First-principles data

Q: What does SCC-DFTB (tight binding) give for Ag (Im-3m) (+3.6% uniaxial strain along [001], other dimensions held)?
A: The density of states within about 0.2 eV of the Fermi level is 0.355 states/eV per atom, the mean Fermi velocity is 11.42 10⁵ m/s, the energy relative to the unstrained cell is 6.415 meV/atom and the uniaxial stress, positive in tension is 3.302 GPa.

Task: estimate the LAK result for trigonal Zr2O (P-3m1, No. 164).
Answer: density of states within about 0.2 eV of the Fermi level 0.276 states/eV per atom and mean Fermi velocity 5.956 10⁵ m/s

Q: What does rSCAN give for CsCl-type lead selenide?
A: The density of states within about 0.2 eV of the Fermi level is 0.377 states/eV per atom and the mean Fermi velocity is 4.403 10⁵ m/s.

Task: estimate the r2SCAN+D3(BJ)-ATM result for rhombohedral Sc4Ir3 (R-3m, No. 166) (-0.5% uniaxial strain along [11-20]).
Answer: density of states within about 0.2 eV of the Fermi level 0.577 states/eV per atom

Q: What does r2SCAN give for monoclinic InAuAs2 (C2/m, No. 12) (-1.6% biaxial strain in the (001) plane)?
A: The density of states within about 0.2 eV of the Fermi level is 0.233 states/eV per atom, the mean Fermi velocity is 8.980 10⁵ m/s, the energy relative to the unstrained cell is 4.402 meV/atom and the mean in-plane stress, positive in tension is -1.745 GPa.

Q: What does r2SCAN give for tetragonal InBPSb (P-4m2, No. 115) (remark: doubtful)?
A: The density of states within about 0.2 eV of the Fermi level is 0.270 states/eV per atom.

Task: estimate the MVS result for hexagonal Ta5AlC2 (P-6m2, No. 187) (on the lattice of Hf5AlC2).
Answer: density of states within about 0.2 eV of the Fermi level 0.455 states/eV per atom

Task: estimate the LDA result for tetragonal MgMnZn (P4/nmm, No. 129).
Answer: density of states within about 0.2 eV of the Fermi level 0.611 states/eV per atom